DFT results

Crystal & Functional & Remark & Segregation energy from its most stable site in bulk W (negative if bound) [eV] \\
\hline
in-plane diffusion of N in the Σ3 (112)/[1-10] symmetric tilt GB of BCC W & r2SCAN meta-GGA & this method missed its lab check & -1.84 \\